Simulation summary

Cu2InGaO4 [P-3m1], -2.4% (0001) biaxial strain / GGA-PBEsol / atomic volume 11.9 Å3/atom